We ran r2SCAN meta-GGA on C_{O} in sapphire (alumina) (in the q = -2 charge state) and found that its Bader charge on a single Al atom at 0.4 Å from the defect centre is 2.44 e, its average Bader charge of 2 O atoms 1.7 Å from the defect center is -1.69 e, its Bader charge on a single O atom at 2.2 Å from the defect centre is -1.68 e, its Bader charge on a single Al atom at 2.3 Å from the defect centre is 2.48 e, its Bader charge on a single Al atom at 2.5 Å from the defect centre is 2.45 e and its average Bader charge of 2 O atoms 2.6 Å from the defect center is -1.70 e.